DFT results

## rock-salt SnSe in Fm-3m, As$_{\mathrm{Se}}$ defect, substitution level 1/16
optB86b-vdW results
remark: doubtful: it includes the strain energy of another functional's geometry
ΔE$_{sub}$: 0.93 eV

## ZnCd$_2$S$_2$Se in P3m1, neutral V$_{\mathrm{Cd}}$ defect (next to 1 S and 3 Se), 24 atoms/cell
r2SCAN results
mean radial displacement of the defect's first coordination shell (positive outward): -0.229 Å
largest displacement magnitude among host-lattice atoms: 0.252 Å

## PtFeHf$_4$(101) in P4/mcc, 6.3 Å slab
r2SCAN+rVV10 results
E$_{surf}$: 2.27 J m-2

## Zr4GaSnC2 in P-6m2, (11-20) surface, 6.6 Å film
PBEsol results
work function: 3.13 eV

## Zr$_3$GeO$_8$ in I-42m, Re$_{\mathrm{Zr}}$ defect (4-fold site), with 8.33% rhenium
HSE06 results
theoretical maximum bandgap in the neighbourhood of the Fermi energy: 2.210 eV
theoretical HOMO-LUMO energy gap ΔE$_{HL}$: 1.704 eV
total magnetization of the cell: 1 μ_B

## Cu$_9$Ag in P4/m
HSE06 results
mean density of states in a window of roughly ±0.2 eV centred on E$_F$: 0.226 states/eV per atom

## CsTlCdTiO4 in I-4
BEEF-vdW results
atomic volume: 20.4 Å³/atom

## NiSc$_5$Mg$_4$ in P4/mmm
r2SCAN results
cell length a: 3.222 Å
unit-cell parameter c: 21.05 Å
D$_{calc}$: 2.892 g/cc
mean distance to the closest neighbouring atom: 3.049 Å
shortest nearest-neighbor distance: 2.723 Å

## Rh$_2$MnS$_4$ in I4$_1$/amd, Pd$_{\mathrm{Rh}}$ defect, substitution level 1/8
r2SCAN results
remark: doubtful
total magnetization of the cell: 0.000 μ_B
maximum site-projected spin moment: 4.181 μ_B

## Sr3Ti2RuO9 in Cmmm
MS1 results
mean density of states in a window of roughly ±0.4 eV centred on E$_F$: 0.126 states/eV per atom
DOS spin polarization near E$_F$: -67.83 %
maximum site-projected spin moment: 1.404 μ_B

## PtZrGe(001) in Pnma, 15.3 Å slab
r2SCAN+SOC results
mean density of states in a window of roughly ±0.2 eV centred on E$_F$: 0.383 states/eV per atom

## RuAl2 in I4/mmm, Cd substituting for Al, 1 in 32
SCAN results
ΔE$_{sub}$: 2.22 eV

## PbCa(110) in P4/mmm, 20.1 Å slab
HSE06 results
theoretical bandgap: 0.00 eV

## ordered HgS$_{0.5}$Te$_{0.5}$ in Fdd2
Stillinger-Weber (force field) results
atomic volume: 29.1 Å³/atom

## Cu$_2$BaP$_2$(100) in P4/nmm, 6.3 Å slab
PBEsol results
mean density of states in a window of roughly ±0.2 eV centred on E$_F$: 0.509 states/eV per atom

## L12 Co$_3$Ti
r2SCAN results
remark: doubtful
mean density of states in a window of roughly ±0.4 eV centred on E$_F$: 0.752 states/eV per atom
DOS spin polarization near E$_F$: -89.67 %
maximum site-projected spin moment: 1.282 μ_B

## Al$_2$HfSc$_4$(0001) in R-3m, 21.8 Å slab
MS1 results
work function: 2.91 eV

## Mo$_2$NbSe$_2$Te$_4$ in P3m1, I$_{\mathrm{Te}}$ defect (site 3 of 4), substitution level 1/16
mBEEF results
remark: doubtful: the cells may differ in a second way, such as a distortion that only some of them made, so their differences needn't come from the stated change
mean density of states in a window of roughly ±0.4 eV centred on E$_F$: 0.407 states/eV per atom

## Al$_6$Ga$_2$Co(10-10) in P-62m, 11.8 Å slab
HSE06 results
remark: doubtful: it includes the strain energy of another functional's geometry
E$_{surf}$: 0.99 J m-2

## W$_2$B in I4/mcm
PBEsol results
mean density of states in a window of roughly ±0.4 eV centred on E$_F$: 0.540 states/eV per atom

## beta-As2Te3 in R-3m, sheet, 1 layer
HISS+SOC results
ionisation energy: 5.18 eV

## NiCO5 in P1
r2SCAN+rVV10 results
maximum site-projected spin moment: 1.512 μ_B

## Sr2RhPd3In4 in C222, Hg substituting for In (site 2 of 3), 1 in 12
r2SCAN results
mean density of states in a window of roughly ±0.4 eV centred on E$_F$: 0.484 states/eV per atom

## V$_2$ZrTe$_6$ in C2/m, freestanding sheet, 2-layer slab
rVV10 results
work function: 5.05 eV